{"compound": "a free-standing (001) film of 6 cation layers cut from anatase (I41/amd) TiO2", "system": "2×2 cell, with 3 H2O taken up on each face per 57 Å² cell", "method": "PBEsol on r2SCAN+rVV10 geometries", "remark": "the same calculation in r2SCAN+rVV10 missed its lab check", "surface energy (mean of both faces, relative to the crystal and free H2O at 0 K) [J/m2]": 0.11, "energy change from the bare film (per H2O taken up, negative if favorable) [eV]": -1.169}
{"compound": "m-ZrO2 (-111) slab in vacuum (P21/c, 5 cation layers)", "system": "bare", "method": "one-shot HSE06 on r2SCAN+rVV10 orbitals and geometries", "remark": "not checked against measurements", "surface energy (mean of both faces) [J/m2]": 1.04, "energy relative to the bulk monoclinic (P21/c) phase [meV per cation]": 289.1}
{"compound": "RhSi", "space_group": "Pnma", "system": "(111) surface, outer planes as cut: Rh/Si2/Rh/Si at depths of 0.0/0.1/0.3/0.4 Å, axes: 5.6 × 3.1 × 6.4 Å", "method": "rev-vdW-DF2", "remark": "not checked against measurements", "surface energy [J/m2]": 2.27}
{"compound": "free-standing (110) film of 7 cation layers cut from zinc blende (F-43m) AlN", "system": "indexed on a 4.4 × 4.4 × 4.4 Å cell, bare", "method": "LDA on r2SCAN+rVV10 geometries", "remark": "not checked against measurements", "surface energy (mean of both faces) [J/m2]": 2.60, "energy relative to the bulk wurtzite (P63mc) phase [meV per cation]": 668.1, "energy of the crystal that it was cut from relative to the bulk wurtzite (P63mc) phase [meV per cation]": 45.3, "magnitude of the difference between its faces' vacuum levels [eV]": 0.00}
{"compound": "a free-standing (100) film of 8 cation layers cut from rock salt (Fm-3m) MgO", "system": "2×2 cell, with 5 H2O taken up on each face per 35 Å² cell", "method": "one-shot HSE06 on r2SCAN+rVV10 orbitals and geometries", "remark": "the same calculation in r2SCAN+rVV10 missed its lab check", "surface energy (mean of both faces, relative to the crystal and free H2O at 0 K) [J/m2]": -0.67, "energy change from the bare film (per H2O taken up, negative if favorable) [eV]": -0.721}
{"compound": "HfSi", "space_group": "Pnma", "system": "(201) surface, outer planes as cut: HfSi/Hf/Hf/HfSi at depths of 0.0/0.6/0.7/1.3 Å, axes: 6.9 × 3.8 × 5.2 Å", "method": "RPBE//rev-vdW-DF2", "remark": "not checked against measurements", "surface energy (at mid-range chemical potentials) [J/m2]": 2.35}
{"compound": "m-Hf0.5Zr0.5O2 (010) slab in vacuum (P21/c, 6 cation layers)", "system": "Hf and Zr in alternate planes, at +3% biaxial strain, bare", "method": "HSE06 on r2SCAN+rVV10 geometries", "remark": "not checked against measurements", "surface energy (mean of both faces, relative to the equally strained crystal) [J/m2]": 1.68, "energy relative to the bulk monoclinic (P21/c) phase without strain [meV per cation]": 533.5, "energy of the equally strained crystal that it was cut from relative to the bulk monoclinic (P21/c) phase without strain [meV per cation]": 41.7, "magnitude of the difference between its faces' vacuum levels [eV]": 0.09}
{"compound": "cubic-derived (Fm-3m) HfO2 (111) film with 5 layers of metal ions and vacuum on both sides", "system": "at +1.5% biaxial strain, bare, held to its symmetry", "method": "PBEsol on r2SCAN+rVV10 geometries", "remark": "not checked against measurements; keeps its phase only while its symmetry is held", "surface energy (mean of both faces, relative to the equally strained crystal) [J/m2]": 1.18, "energy relative to the bulk monoclinic (P21/c) phase without strain [meV per cation]": 550.2, "magnitude of the difference between its faces' vacuum levels [eV]": 0.00}